Sr<sub>2</sub>Mg<sub>2</sub>SiGe [Pmc2<sub>1</sub>]
functional: B3LYP
remark: doubtful
refractive index at a wavelength of 589 nm: 5.147